Simulation summary

Calculations on SrPO3F (P21/c) with r2SCAN (remark: doubtful) yield a harmonic average of the effective mass of holes over crystal directions of 6.584 m0.

Calculations on Ir2Pd3 (R-3m) with SevenNet-l3i5 (machine-learned potential) yield an incompressibility of 214 GPa.

Calculations on Mn2Fe4CoNi5 (Pmm2) with PET-OMat-S (machine-learned potential) yield a heat of formation of -0.02 eV per atom.

Calculations on Au on the Pd site (Au_Pd) in ZrPdAs (P63/mmc) (on 1 of 12 sublattice sites) with r2SCAN yield a lattice parameter a of 4.199 Å, a lattice parameter c of 14.14 Å, a mean distance between the dopant and its 3 nearest neighbours of 2.571 Å and a relative variation of the volume per atom of 0.336 %.

With r2SCAN, we obtain for Fe on the Pd site (Fe_Pd) in TiPdGe (P-62m) (on 1 of 9 sublattice sites) a lattice parameter a of 6.575 Å, a lattice parameter c of 3.700 Å, a mean distance between the dopant and its 4 nearest neighbours of 2.440 Å and a relative variation of the volume per atom of -0.902 %.

Calculations on Cd on the Pd site (Cd_Pd) in La4PdAg3 (P4/mmm) (on 1 of 4 sublattice sites) with AM05 (remark: doubtful: it includes the strain energy of another functional's geometry) yield a substitution energy of 0.76 eV.

With HSE06, we obtain for the (100) surface of Rb2CaSn2Se4 (C2/m) (7.7 Å film) a calculated bandgap energy of 2.08 eV.

Calculations on a sheet of ScSbSe2Te (Cm) (thickness of 2 layers) with HISS+SOC yield a calculated bandgap energy of 0.63 eV.